Calculated properties

1. trigonal W₂Mo₂S₅Se₃ (No. 156), neutral S vacancy defect (Vac_S) (site 4 of 5), 36-atom cell, from the pure elements: r²SCAN+D3(BJ) formation energy 3.7 eV
2. monoclinic W₂Mo₂Ge₃Si₅ (No. 6), neutral H in an interstitial position (Hᵢ), 24-atom cell, from the pure elements: PET-OMat-S (machine-learned potential) formation energy 1.1 eV
3. trigonal YSc₅N₆ (No. 164), neutral N vacancy defect (Vac_N) (site 2 of 3), 36-atom cell, from the pure elements: rev-vdW-DF2 (remark: doubtful: it includes the strain energy of another functional's geometry) formation energy 3.5 eV
4. trigonal MgAlInTiN₄ (No. 156), neutral Mg vacancy defect (Vac_Mg), 32-atom cell, from the pure elements: PET-OMat-S+D3(BJ) (machine-learned potential) formation energy 5.3 eV